Computed values

formula; symmetry; method; result
Na₂BaO(O₂); P6₃mc; HSE06; calculated Eg^dir 4.20 eV
KBi₂Te₄; P4/mmm; vdW-DF-cx; V/N 33.6 A^3/atom
Bi₂ZnTiO₆ (bismuth zinc titanate); R3; r²SCAN; "frequency of the highest optical mode at q = 0 neglecting LO–TO splitting 692 1/cm; dominant Raman peak position (120–400 cm⁻¹ window) 196 1/cm; absolute Raman efficiency of the dominant line in the 120–400 cm⁻¹ window 524.2 10⁻⁹ per cm and steradian; differential Raman cross-section per unit volume summed over all non-LO lines between 120 and 400 cm⁻¹ 2402.1 10⁻⁹ per cm and steradian; integrated intensity of the strongest Raman peak between 120 and 400 cm⁻¹ relative to the whole spectrum 15 %"
Li₂AuP; C2/c; r²SCAN+rVV10; V/N 17.7 A^3/atom